Task: estimate the LDA result for Ba2MgAl7 (P-4m2) (remark: doubtful).
Answer: density of states within about 0.2 eV of the Fermi level 0.281 states/eV per atom

Task: estimate the r2SCAN result for the Zn-Co-In compound ZnCo<sub>2</sub>In (#123).
Answer: volume 13.1 Å³ per atom

Task: estimate the PBEsol result for the magnesium mercury telluride Mg<sub>3</sub>HgTe<sub>4</sub> (#6) (fixed Cd<sub>3</sub>HgTe<sub>4</sub> cell) (remark: without LO-TO splitting).
Answer: top optical phonon 258 cm⁻¹

Q: What does r2SCAN give for the Co-Pd-Ni compound CoPdNi<sub>4</sub> (#10) (remark: doubtful: the cells may be in different spin or electronic states, so their differences needn't come from the stated change)?
A: The density of states within about 0.4 eV of the Fermi level is 1.076 states/eV per atom, the spin polarisation near the Fermi level is -75.89 % and the largest spin moment on one atom is 2.134 μB.

Task: estimate the PET-MAD-S 1.6 (machine-learned potential) result for scandium polonide (#194) (remark: without LO-TO splitting).
Answer: top optical phonon 211 cm⁻¹

Q: What does HSE06 give for the lead zinc telluride PbZnTe<sub>2</sub> (#115)?
A: The lowest optical phonon at the zone centre (negative if imaginary) is -26.25 cm⁻¹.

Q: What does HSE06 give for the W-Mo-Al compound W<sub>4</sub>MoAl (#123)?
A: The lowest optical phonon at the zone centre (negative if imaginary) is 71.10 cm⁻¹.

Task: estimate the HSE06 result for the Ca-Mg-Al compound CaMgAl (#129) (under an applied pressure of 2 GPa) (remark: without LO-TO splitting).
Answer: top optical phonon 277 cm⁻¹

Q: What does r2SCAN give for MgCdSi2P4 (I-4)?
A: The hole mass (harmonic mean over directions) is 0.373 m_e, the shear modulus (Hill average) is 40.78 GPa, the Young's modulus (Hill average) is 105.0 GPa, the elastic constant C11 is 128.0 GPa and the elastic constant C12 is 57.82 GPa.

Q: What does PBEsol give for the Hf-Zr-Ag compound HfZrAg (#129)?
A: The energy of formation is -0.06 eV per atom.

Q: What does r2SCAN give for the Ba-Ag-Al compound Ba<sub>2</sub>Ag<sub>2</sub>Al (#71)?
A: The calculated band gap is 0.00 eV.

Q: What does PBEsol give for the Nb-Ni-Zn compound NbNi<sub>2</sub>Zn (#123)?
A: The elastic constant C13 is 163.5 GPa, the elastic constant C33 is 234.9 GPa, the elastic constant C44 is 125.2 GPa, the Drude plasma energy (mean over directions) is 5.397 eV, the Drude plasma energy (in the basal plane) is 5.688 eV and the Drude plasma energy (along c) is 4.762 eV.